Calculated properties

[PBEsol] chalcopyrite CuAlSe2 [I-42d]: lattice parameter a = 5.555 Å, c-axis length = 11.03 Å [expt.: a = 5.617, c = 10.92 Å (chalcopyrite, 298 K)]
[optB88-vdW] HfPtSi [Pnma], Si-site As, 1 of 8 replaced (remark: doubtful: it includes the strain energy of another functional's geometry): ΔE_sub = 0.80 eV
[r2SCAN] Mn5Si3-type Y5Si3, Y-site Sr (15-fold site), 1 of 20 replaced: ΔE_sub = 1.08 eV
[r2SCAN] TiIrZn2 [F-43m], Ta substituting for Ti, 1 in 8: N(E) within ~0.4 eV of E_F = 0.596 states/eV per atom
[r2SCAN] MgCdZn3Te5 [Imm2]: E_f = -0.65 eV/atom
[mBEEF] MgCd6ZnSe8 [I-4m2], Se-site Sb (next to 3 Cd and 1 Mg), 1 of 16 replaced (remark: doubtful): net spin magnetic moment per cell = 1 μ_B, largest atomic spin magnetic moment = 0.250 μ_B
[HSE06] YSc6InN8 [C2/m], N-site Si (next to 4 Sc and 2 Y), 1 of 16 replaced: calculated widest band gap in the vicinity of the Fermi level = 0.453 eV
[HSE06] gadolinium tantalate [P2/c]: calculated widest band gap in the vicinity of the Fermi level = 5.613 eV, calculated gap between the highest occupied and lowest unoccupied levels = 5.613 eV, largest atomic spin magnetic moment = 6.843 μ_B
[r2SCAN] ZrCuSi2 (100) surface [P4/nmm], 5.5 Å thick: N(E) within ~0.2 eV of E_F = 0.503 states/eV per atom
[HSE12s] IrRh2In3 (010) surface [Cmmm], 19.7 Å thick: work function = 4.65 eV
[r2SCAN+D3(BJ)] Rb2TcBr2I4 [C2/m]: N(E) within ~0.2 eV of E_F = 1.282 states/eV per atom
[HSE06@PBE] InGa3P2As2 [Cm]: calculated energy gap = 1.46 eV
[r2SCAN] Sr3InO [Pm-3m] (remark: doubtful: the average over energy may be far from the value at the Fermi level itself, and can even change the other way): N(E) within ~0.4 eV of E_F = 0.641 states/eV per atom
[HSE06] Mg5In (100) surface [Amm2], 9.7 Å thick (remark: doubtful: it includes the strain energy of another functional's geometry): specific surface energy = 0.70 J/m^2
[DD-RSH-CAM] InAl3PAs3 [Pmm2], neutral P-on-In antisite defect, 32 atoms/cell (remark: doubtful: the k-points may have missed a band edge, or a crossing of bands): calculated widest band gap in the vicinity of the Fermi level = 0.693 eV, calculated gap between the highest occupied and lowest unoccupied levels = 0.693 eV
[HSE06] Mg2LaZn4 [I4/mmm], neutral Mg vacancy, 28 atoms/cell: N(E) within ~0.4 eV of E_F = 0.367 states/eV per atom